DFT results

When LaPdSb₂ (P4/nmm) is calculated with r2SCAN+rVV10, the formation energy is -0.99 eV/atom.